At the r²SCAN+rVV10 level, sudovikovite (PtSe2) shows a platinum 5d density of states at the Fermi energy per eV per platinum atom of 0.069 and a selenium 4p density of states at the Fermi energy per eV per selenium atom of 0.078. At the r²SCAN level, LaY3 (P63/mmc) shows a La-site V_zz of 4.15 ×10²¹ V/m², a η_Q(La) of 0.00, a size of the La NMR quadrupolar coupling C_Q of 20.7 MHz, a highest La NQR frequency of 4.43 MHz, an Y-site V_zz of -1.37 ×10²¹ V/m² and a η_Q(Y) of 0.86. According to r²SCAN, monoclinic LaNiZn11 (#12) has a volume-normalised absorption cross-section of a small spherical particle in water over 400–700 nm of 12 μm²/μm³ and a volume-normalised absorption cross-section of a small spherical particle in water over 700–1350 nm of 4.0 μm²/μm³. According to r²SCAN, benjaminite Ag3Bi7S12 has an Ag 4d electron count per atom (filled states) of 9.8, a VBM-referenced center of mass of the occupied Ag 4d partial DOS of -3.21 eV, a Bi 6s electron count per atom (filled states) of 2.0, a VBM-referenced center of mass of the occupied Bi 6s partial DOS of -10.57 eV, a Bi 6p electron count per atom (filled states) of 2.2 and a S 3p electron count per atom (filled states) of 4.7. At the r²SCAN level, Ag5Zn7 (C2/m) shows a worst-axis ρ_0λ of 11.3 ×10⁻¹⁶ Ω m². According to r²SCAN with spin–orbit coupling, Ni2Pd (Fd-3m) has a spin magnetization of 0.53 T. At the r²SCAN level, rhombohedral Ba3Mg7Al2 (#166) shows a plasma frequency of 2.86 eV, an rms Fermi velocity ⟨v_F²⟩^(1/2) of 3.91 ×10⁵ m/s, a ρ_0 × λ of 25.8 ×10⁻¹⁶ Ω m², a minimum unscreened plasma frequency of 2.79 eV, a highest plasma frequency ω_p in any direction of 2.89 eV and a resistivity–mean free path product along the best axis of 25.3 ×10⁻¹⁶ Ω m². At the r²SCAN+U level, monoclinic K2InPuBr6 (#14) shows an average K Bader charge of 0.87 e, an average In Bader charge of 0.75 e, an average Pu Bader charge of 1.94 e and an average Br Bader charge of -0.74 e. At the r²SCAN level, orthorhombic Sc7Ge2Te2 (#44) shows a Ge-site V_zz of -7.69 ×10²¹ V/m², a η_Q(Ge) of 0.35, a size of the Ge NMR quadrupolar coupling C_Q of 36.4 MHz and a highest Ge NQR frequency of 6.01 MHz. At the r²SCAN level, Y2NiGe (P21/m) shows an average Y Bader charge of 1.59 e, an average Ni Bader charge of -1.45 e and an average Ge Bader charge of -1.73 e. According to r²SCAN, monoclinic K6Au2HgO (#12) has a plasma frequency of 1.89 eV, an rms Fermi velocity ⟨v_F²⟩^(1/2) of 3.88 ×10⁵ m/s, a ρ_0 × λ of 55.7 ×10⁻¹⁶ Ω m², a minimum unscreened plasma frequency of 1.54 eV, a highest plasma frequency ω_p in any direction of 2.08 eV and a resistivity–mean free path product along the best axis of 47.3 ×10⁻¹⁶ Ω m². At the r²SCAN level, orthorhombic CaLa6In5 (#71) shows an ε_1 at 633 nm of -3.3 and an imaginary part of the relative permittivity at 633 nm of 21. At the r²SCAN+rVV10 level, orthorhombic NaBeScTe3 (#63) shows an energy separation ΔE to the next valence band of 0.02 eV. According to r²SCAN+rVV10, monoclinic Cs2Dy2HfS6 (#12) has an average volume per atom of 29.3 Å^3/atom. According to r²SCAN, orthorhombic V5Mn (#74) has an average volume per atom of 13.0 Å^3/atom. According to r²SCAN, K8Na3Tl13 (R-3m) has a worst-axis ρ_0λ of 244 ×10⁻¹⁶ Ω m².